Calculations on trigonal InGaAlAs3(11-20) (P3m1, trigonal) (t_film = 8.2 Å) with revPBE yield a CBM depth below vacuum of 3.68 eV.

Calculations on cubic Ac(110) (Fm-3m, cubic) (t_film = 11.7 Å) with r2SCAN (remark: doubtful) yield a DOS within ~0.2 eV of EF of 1.610 states/eV per atom.

Calculations on a neutral O interstitial in Cd2HgZn2S5 (R3m) (30-atom cell, from the pure elements) with r2SCAN+rVV10 (remark: doubtful: it includes the strain energy of another functional's geometry) yield an E_f of -0.12 eV.

With rev-vdW-DF2, we obtain for a 2D form of monoclinic MoSeTe (Cm, monoclinic) (2 ML) (remark: doubtful) an ionization potential of 5.07 eV.

With rev-vdW-DF2, we obtain for W(V) in hexagonal CoVTe4 (P-6m2, hexagonal) (1 in every 4 substituted) a ΔE_sub of 0.92 eV.

Calculations on a 2D form of monoclinic HfSnSe4 (C2/m, monoclinic) (1 layer thick) with PET-OMAD-S (machine-learned potential) (remark: doubtful: it includes the strain energy of another functional's geometry) yield a ΔHf of -0.78 eV per atom.

Calculations on neutral Al(Ga) (site 2 of 2) in trigonal Ga2AlAs3 (P3m1, trigonal) (24 atoms per supercell, pure elements as reference) with PET-OMat-S+D3(BJ) (machine-learned potential) yield an E_f of -0.24 eV.

Calculations on neutral v(O) (next to 2 Sc) in orthorhombic La2YScO6 (Amm2, orthorhombic) (periodic cell with 30 atoms) with PBE yield a calculated widest band gap in the vicinity of the Fermi level of 2.156 eV and a calculated occupied-unoccupied gap of 1.003 eV.

Calculations on a neutral Ge-on-C antisite (site 1 of 2) in Ge3C (P3m1) (32-atom cell) with PBE yield a mean radial shift ⟨Δr⟩ of the defect's first neighbours (negative if inward) of 0.260 Å and a maximum host-atom displacement Δr_max of 0.460 Å.

Calculations on trigonal Sc5InN6 (P-3m1, trigonal) with r2SCAN yield a ΔHf of -1.82 eV per atom.

With PBE, we obtain for ScInAl2O6 (Imm2) a V/N of 10.1 A^3/atom.

With PBEsol, we obtain for γ-Ge3N4 (Fd-3m, cubic) a length of lattice vector a of 8.230 Å. In the lab, Ge3N4 (Fd-3m) shows a = 8.213 Å (γ, spinel).

Calculations on wurtzite BN(11-20) (t_film = 5.1 Å) with HSE06@PBE yield a CBM depth below vacuum of 2.05 eV. Measurements on BN (cubic, F-43m) find an electron affinity of -0.3 eV.

Calculations on Ge(Al) in trigonal NiCuAl (P3m1, trigonal) (Ge doping level: 11.1%) with PBEsol yield a DOS within ~0.4 eV of EF of 0.587 states/eV per atom.

Calculations on MoSi2-type Hf2Cu(110) (t_film = 6.6 Å) with r2SCAN+rVV10 yield a vacuum work function of 4.12 eV.

Calculations on neutral Ni(i) in hexagonal perovskite RbNiCl3 (periodic cell with 30 atoms) with PBE yield a net spin magnetisation per cell of 12 μ_B and a highest spin moment of any atom of 1.442 μ_B.

With LDA, we obtain for a 2D form of rhombohedral BiSbSeTe2 (R3m, rhombohedral) (2 ML) (remark: doubtful) an ionization potential of 5.23 eV.

Calculations on the (010) surface of CsGaSe3 (P21/c) (19.2 Å film) with PBEsol yield a mean NN distance of 2.629 Å, a slab thickness between the outermost nuclei of 17.54 Å and a minimum distance between any two atoms of 2.377 Å.

With r2SCAN+D3(BJ), we obtain for neutral v(Te) in trigonal TaWS3Te (P3m1, trigonal) (periodic cell with 24 atoms) a mean radial shift ⟨Δr⟩ of the defect's first neighbours (negative if inward) of -0.089 Å and a maximum host-atom displacement Δr_max of 0.112 Å.

Calculations on GeSn4SiN8 (Pm) with HSE06@PBE yield a calculated bandgap of 2.11 eV.

With r2SCAN, we obtain for trigonal ordered In0.5Ga0.5As(11-20) (P3m1, trigonal) (t_film = 4.1 Å) an ionization potential of 5.67 eV.

Calculations on monoclinic HfZrN2O (Cm, monoclinic) with MACE-MPA-0+D3(BJ) (machine-learned potential) yield a ΔHf of -2.27 eV per atom.

Calculations on the (11-20) surface of GaAl3P3As (R3m) (7.8 Å film) with HSE06 yield a calculated bandgap of 1.97 eV.

Calculations on trigonal MgCd2SeTe2(11-20) (P3m1, trigonal) (t_film = 8.9 Å) with PBEsol yield a surface formation energy of 0.29 J/m2.